DFT results

r2SCAN predicts that Mo2Co3RhCu2 (C222) has a mean nearest-neighbour (NN) distance of cobalt for a coordination number of 12 of 2.580 Å.
PBEsol gives CoNiCu5 (C2/c, #15) a mean nearest-neighbour (NN) distance of cobalt for a coordination number of 12 of 2.495 Å and a mean nearest-neighbour (NN) distance of nickel for a coordination number of 12 of 2.495 Å.
r2SCAN gives IrRh2Co2Ni3 (Fmmm, #69) a mean nearest-neighbour (NN) distance of cobalt for a coordination number of 12 of 2.588 Å.